DFT results

OsBaF6 (#166) by r2SCAN+rVV10 => magnetic moment per atom 0.25 Bohr magnetons per atom
Ti3TaMn2 (P4/mmm), (101) surface, 11.3 Å film by PBEsol => magnetic moment per atom 0.17 Bohr magnetons per atom
Zn3Au4Mn (#123) by r2SCAN (remark: not the ground state) => magnetic moment per atom 0.54 Bohr magnetons per atom
PbCo2Ir2GeO12 (#157) by PBEsol => magnetic moment per atom 0.02 Bohr magnetons per atom
TlSmTe2 (#166) by r2SCAN+SOC => magnetic moment per atom 1.32 Bohr magnetons per atom
MnMg2I6 (#162), nanosheet, number of layers: 2 by PBEsol+SOC => magnetic moment per atom 0.56 Bohr magnetons per atom
(110)-oriented Ni4CoSc5 surface (#123), film thickness 6.6 Å by HISS => magnetic moment per atom 0.03 Bohr magnetons per atom
NiZn2Li3Na3O6 (#157) by TASK => magnetic moment per atom 0.13 Bohr magnetons per atom
Al6Ag2CuCo6 (#69) by PBEsol => magnetic moment per atom 0.46 Bohr magnetons per atom
V2TiC2, (11-20)-oriented slab, thickness ≈ 7 Å, indices referred to the ordered cell, Cr substituted for the outermost Ti by r2SCAN => magnetic moment per atom 0.41 Bohr magnetons per atom
cotunnite-type MnF2 by vdW-DF2 (remark: not the ground state) => magnetic moment per atom 1.67 Bohr magnetons per atom
(110)-oriented Ga5Co4Mn surface (#123), film thickness 7.9 Å by LDA => magnetic moment per atom 0.30 Bohr magnetons per atom